Calculated properties

Ir(111), with a quarter layer of O in fcc hollows (2×2), C atom (in C3H9Si; bonded to 3 H and Si; one of 3 alike) of reacted SiHMe3 (split into C3H9Si (on O) and H (on O)), coverage 0.98 per nm²; r2SCAN ΔSCF on r2SCAN+rVV10 geometries (remark: not checked against measurements; other products may be lower); core-level C 1s binding-energy shift (relative to C bonded to 3 H and Si in gaseous SiHMe3, after adding the adsorbate-free surface's work function): -0.70 eV; initial-state part of the C 1s shift (relative to C bonded to 3 H and Si in gaseous SiHMe3, after adding the adsorbate-free surface's work function): 1.28 eV; final-state (screening) part of the C 1s shift (relative to C bonded to 3 H and Si in gaseous SiHMe3, after adding the adsorbate-free surface's work function): -1.98 eV
pristine NiAl(110), C atom (bonded to H and 2 C, and to Ni of the surface; one of 2 alike) of intact adsorbed thiophene, coverage 1.08 per nm²; PBEsol ΔSCF on r2SCAN+rVV10 geometries (remark: not checked against measurements); core-level C 1s binding-energy shift (relative to C bonded to H and 2 C in gaseous thiophene, after adding the adsorbate-free surface's work function): -1.18 eV